Computed values

We ran GGA-PBE on ordered Ga0.875Al0.125N (space group Cm, monoclinic) (-1% [010] uniaxial strain) and found that its electron effective mass is 0.18 m_e.
We ran GGA-PBEsol on Sn4Ge2SeTe5 (space group P3m1, trigonal) (+3% (0001) biaxial strain, out-of-plane dimension fixed) (remark: doubtful) and found that its electron effective mass is 0.21 m_e.